First-principles data

DFT-r2SCAN predicts that monoclinic LiMgSc8Cu2Zn4 [P2/m, monoclinic] has an average distance from the Cu site to its 8 nearest neighbors of 2.832 Å.
DFT-r2SCAN gives monoclinic CoCuInSb [P2/m, monoclinic] an average distance from the Cu site to its 8 nearest neighbors of 2.617 Å.